Computed values

r²SCAN+rVV10 run on Cs2NaGdP2 in Ibam finished: mean atomic volume = 33.4 Å³/atom
r²SCAN+rVV10 run on Cr2GeTe6 in P-31m finished: mean atomic volume = 26.3 Å³/atom